DFT results

* orpiment (As2S3), nanosheet, layer count 2: HSE06@PBE IP 6.44 eV
* NbO4Y (P2/c, No. 13), (001) face, slab thickness = 10.6 Å: HSE06@PBE IP 8.41 eV
* rock-salt OZn (Fm-3m, No. 225), (001) face, slab thickness = 10.7 Å: rSCAN IP 5.33 eV; vs measured: OZn (P63mc): ionisation energy = 7.4 eV
* GeSSe5Sn2, nanosheet: GGA-PBE (remark: doubtful) IP 5.76 eV